Calculated properties

## rhombohedral ordered Sr0.5Ca0.5O [R-3m, no. 166], +2.4% strain along the [0001] axis, no transverse cell relaxation
LDA results
remark: doubtful: the differences between the cells may be largely numerical noise or rounding
me*: 0.53 m₀

## α-rhodium sesquioxide, under biaxial strain of +1.6% in the (0001) plane
r2SCAN results
me*: 2.23 m₀

## tetragonal γ-lithium metaaluminate, under biaxial strain of -1.6% in the (001) plane
PBE results
me*: 0.46 m₀

## Pb3Ti2SnO9 [P4/mmm], at 3 GPa
r2SCAN results
me*: 0.74 m₀

## monoclinic yttrium scandium nitride YSc2N3 [C2/c, no. 15]
r2SCAN results
remark: doubtful
me*: 0.23 m₀

## monoclinic GeSiAs2O [Cc, no. 9], under biaxial strain of -3.6% in the (100) plane
r2SCAN results
me*: 0.30 m₀

## MgSn3Cd2O6 [P4mm]
r2SCAN results
me*: 1.19 m₀

## orthorhombic TiSiO4 (titanium orthosilicate) [Cmmm, no. 65]
PBEsol results
me*: 0.82 m₀